DFT results

At the harmonic transition-state theory on rev-vdW-DF2 level, the reaction Cu(Cp)* → Cu(cyclo[CCHCHCHCH])* + H* on Al-terminated θ-CuAl2(001) (remark: this method missed its lab check on barriers) shows a log₁₀ of the forward rate constant k_f (s⁻¹) at 200 °C of -0.5, a log₁₀ of the forward rate constant k_f (s⁻¹) at 300 °C of 1.7, a log₁₀ of the forward rate constant k_f (s⁻¹) at 400 °C of 3.3 and a lg(k_rev/s⁻¹) at 300 °C, site-normalised, unit coverages of 2.0.
At the harmonic transition-state theory on r2SCAN+rVV10//rev-vdW-DF2 level, the surface reaction TiBr4* + AlCl2* → AlBrCl2* + TiBr3* on the Al-terminated γ-TiAl(110) surface (remark: the same calculation in rev-vdW-DF2 missed its lab check on barriers; the slab's lower magnetic state isn't used) shows a log10 k_fwd (s⁻¹ per site, unit coverages) at 200 °C of 8.4, a log10 k_fwd (s⁻¹ per site, unit coverages) at 300 °C of 9.1 and a log10 k_fwd (s⁻¹ per site, unit coverages) at 400 °C of 9.5.
According to harmonic transition-state theory on RPBE//rev-vdW-DF2, the reaction Rh(EtCp)* → Rh(cyclo[C(CHCH3)CHCHCHCH])* + H* on Rh(111) precovered with 4.0 N per nm² (supercell area of 1.01 nm²) has a log₁₀ of the forward rate constant k_f (s⁻¹) at 200 °C of -1.1, a log₁₀ of the forward rate constant k_f (s⁻¹) at 300 °C of 1.3, a log₁₀ of the forward rate constant k_f (s⁻¹) at 400 °C of 2.9 and a lg(k_rev/s⁻¹) at 300 °C, site-normalised, unit coverages of 8.2.
According to harmonic transition-state theory on r2SCAN+rVV10//rev-vdW-DF2, the reaction step from MoO2Cl2* and AlH2* to AlH2Cl* and MoO2Cl* on the Mo(110) facet (remark: the same calculation in rev-vdW-DF2 missed its lab check on barriers; close to its periodic image, so may depend on the cell's size; only an estimate, as no saddle converged) has a log10 k_fwd (s⁻¹ per site, unit coverages) at 200 °C of 6.6, a log10 k_fwd (s⁻¹ per site, unit coverages) at 300 °C of 7.7, a log10 k_fwd (s⁻¹ per site, unit coverages) at 400 °C of 8.5 and a lg(k_rev/s⁻¹) at 300 °C, site-normalised, unit coverages of 5.9.
According to harmonic transition-state theory on RPBE//rev-vdW-DF2, the reaction Ta(C2H5)(CH3)3Cl* → Ta(CH3)3Cl* + C2H5* on Al-terminated Al3Ta(110) has a log₁₀ of the forward rate constant k_f (s⁻¹) at 200 °C of 9.1, a log₁₀ of the forward rate constant k_f (s⁻¹) at 300 °C of 9.7, a log₁₀ of the forward rate constant k_f (s⁻¹) at 400 °C of 10.1 and a lg(k_rev/s⁻¹) at 300 °C, site-normalised, unit coverages of -3.6.
At the harmonic transition-state theory on optB88-vdW//rev-vdW-DF2 level, ring-opening reaction of cyclo[C(CHC)CCCHCHCH]* to adsorbed CCHCHCHC(C)CHC over Ru(0001) (remark: the same calculation in rev-vdW-DF2 missed its lab check on barriers) shows a log₁₀ of the forward rate constant k_f (s⁻¹) at 200 °C of 3.4, a log₁₀ of the forward rate constant k_f (s⁻¹) at 300 °C of 5.2, a log₁₀ of the forward rate constant k_f (s⁻¹) at 400 °C of 6.4 and a base-10 logarithm of the reverse reaction rate constant in s⁻¹ at 300 °C of 3.2.
According to harmonic transition-state theory on r2SCAN+rVV10//rev-vdW-DF2, the reaction SiHOC(CH3)(CHC(CH3)(O))* → SiOC(CH3)(CHC(CH3)(O))* + H* on Si-terminated MnP-type RhSi(011) (axes b < a < c) (remark: the same calculation in rev-vdW-DF2 missed its lab check on barriers) has a log₁₀ of the forward rate constant k_f (s⁻¹) at 200 °C of 3.9, a log₁₀ of the forward rate constant k_f (s⁻¹) at 300 °C of 5.6, a log₁₀ of the forward rate constant k_f (s⁻¹) at 400 °C of 6.8 and a lg(k_rev/s⁻¹) at 300 °C, site-normalised, unit coverages of 10.4.
According to harmonic transition-state theory on r2SCAN+rVV10//rev-vdW-DF2, the reaction SiHF2* → SiHF* + F* on Ir(211) (remark: the same calculation in rev-vdW-DF2 missed its lab check on barriers) has a log₁₀ of the forward rate constant k_f (s⁻¹) at 200 °C of 2.6, a log₁₀ of the forward rate constant k_f (s⁻¹) at 300 °C of 4.3, a log₁₀ of the forward rate constant k_f (s⁻¹) at 400 °C of 5.6 and a lg(k_rev/s⁻¹) at 300 °C, site-normalised, unit coverages of 6.8.